Calculated properties

1. EtCOOH adsorbed on amorphous SiO2 with 4.1 Si-CH3 per nm², coverage 0.69 per nm², intact: ωB97M-V//r2SCAN+rVV10 (remark: not checked against measurements; one small patch, and a learned potential made the glass; at best metastable, as a reacted form is lower in r2SCAN+rVV10) adsorption energy, defined as E(adsorbate/surface) − E(surface) − E(free adsorbate) -0.69 eV